Calculated properties

crystal & system & theory & remark & energy relative to AbBcA BaCcB stacking [meV per unit cell] \\
\hline
bilayer of α-In2Se3 (fourfold side up) on α-In2Se3 (fourfold side down) midway between AbBcA BaCcB and AbBcA CbAaC stacking & biaxially strained by -4%, stacking written from the bottom layer up, anion sites capitalized & HSE06-D3(BJ) on r2SCAN+rVV10 geometries & not checked against measurements; a layer's own planes slip at some shifts, so it may keep its form only by symmetry; sensitive to the layer spacing, which this method didn't relax & 26.18 \\